First-principles data

Calculations on a neutral Pd vacancy (site 1 of 5) in CrPd14Ag (P4/mmm) (32-atom cell, from the pure elements) with SCAN+rVV10 (remark: doubtful: it includes the strain energy of another functional's geometry) yield an E_form of 1.30 eV.
With HSE06, we obtain for Al_Pt^{0} in Al2PtRh (Cmmm) (32-atom cell, μ_i = μ_i(pure element)) (remark: doubtful: it includes the strain energy of another functional's geometry) an E_form of 2.54 eV.
Calculations on a neutral N vacancy in TaNbN2 (P-3m1) (36-atom cell, from the pure elements) with MACE-MPA-0 (machine-learned potential) yield an E_form of 2.68 eV.
With PET-OMAD-S (machine-learned potential), we obtain for V_Ca^{0} in CaPt2Y (P4/mmm) (32-atom cell, μ_i = μ_i(pure element)) an E_form of 2.85 eV.
With mBEEF, we obtain for V_As^{0} in AsNiZn (F-43m) (24-atom cell, μ_i = μ_i(pure element)) (remark: doubtful: it includes the strain energy of another functional's geometry) an E_form of 2.56 eV.
Calculations on a neutral Ga interstitial in GaAlPSb (P-4m2) (32-atom cell, from the pure elements) with PBEsol yield an E_form of 1.64 eV.
Calculations on a neutral B interstitial in Zr4Zn3Al (P4/mmm) (32-atom cell, from the pure elements) with PBEsol yield an E_form of 0.28 eV.
Calculations on V_Se^{0} (site 3 of 6) in Ga2RaSe6Si (P1) (30-atom cell, μ_i = μ_i(pure element)) with PET-MAD-S 1.6+D3(BJ) (machine-learned potential) yield an E_form of 2.26 eV.
With LDA, we obtain for Al_Ir^{0} in Al4IrNi2Ru (R-3m) (32-atom cell, μ_i = μ_i(pure element)) (remark: doubtful: it includes the strain energy of another functional's geometry) an E_form of 2.20 eV.
Calculations on a neutral H interstitial in CoSe (P-3m1) (36-atom cell, Co-rich) with LDA (remark: doubtful: it includes the strain energy of another functional's geometry) yield an E_form of 0.15 eV.
Calculations on Cu_i^{0} in LaO6PbSb (P312) (27-atom cell, μ_i = μ_i(pure element)) with r²SCAN yield an E_form of 1.66 eV.
With OFR2, we obtain for V_Se^{0} (site 2 of 4) in Pb7Se8Sn (P-1) (32-atom cell, μ_i = μ_i(pure element)) (remark: doubtful: it includes the strain energy of another functional's geometry) an E_form of 2.42 eV.
Calculations on V_Mo^{0} (next to 8 Mo) in Mo5NbW2 (I4/mmm) (32-atom cell, μ_i = μ_i(pure element)) with r²SCAN+SOC (remark: doubtful: it includes the strain energy of another functional's geometry) yield an E_form of 3.92 eV.
With r²SCAN+D3(BJ)-ATM+SOC, we obtain for V_Ru^{0} (site 1 of 2) in ruthenium (R-3m) (36-atom cell, μ_i = μ_i(pure element)) (remark: doubtful: it includes the strain energy of another functional's geometry) an E_form of 2.62 eV.
With PBEsol, we obtain for a neutral Te vacancy (site 2 of 2) in Y8SiBi3Te4 (R-3m) (32-atom cell, from the pure elements) an E_form of 3.76 eV.
With HSE06, we obtain for Cu_As^{0} in AsCaCu (I4_1md) (30-atom cell, μ_i = μ_i(pure element)) (remark: doubtful: it includes the strain energy of another functional's geometry) an E_form of 3.03 eV.
With PET-OMat-S (machine-learned potential), we obtain for V_Te^{0} in TeZr7 (Fm-3m) (Zr-rich case, periodic cell with 32 atoms) an E_form of 2.73 eV.
With MACE-MPA-0 (machine-learned potential), we obtain for Sc_Zn^{0} (site 1 of 3) in IrSc4Zn3 (P4/mmm) (32-atom cell, μ_i = μ_i(pure element)) an E_form of 1.48 eV.
With r²SCAN+SOC, we obtain for V_Pt^{0} in Al3PtTi2 (Cmmm) (36-atom cell, μ_i = μ_i(pure element)) an E_form of 3.89 eV.
With PBEsol, we obtain for a neutral S-on-Hg antisite (next to 4 S) in Cd5Hg2S6Se (Imm2) (28-atom cell, from the pure elements) (remark: doubtful: the cell, or its vacuum, may be too small for this result) an E_form of 1.78 eV.
Calculations on V_P^{0} (site 1 of 3) in Ir3La2NiP4 (P-4m2) (40-atom cell, μ_i = μ_i(pure element)) with PBEsol yield an E_form of 2.46 eV.
Calculations on Nb_Ti^{0} in Ge2NbTi2 (P4/mbm) (40-atom cell, μ_i = μ_i(pure element)) with vdW-DF-cx (remark: doubtful: it includes the strain energy of another functional's geometry) yield an E_form of 0.35 eV.
Calculations on a neutral Te vacancy (site 1 of 2) in La6GeP2Te3 (P-1) (36-atom cell, from the pure elements) with PBEsol yield an E_form of 3.89 eV.
With r²SCAN, we obtain for F_i^{0} in AlAsGa4P4 (I-4) (30-atom cell, μ_i = μ_i(pure element)) an E_form of -1.12 eV.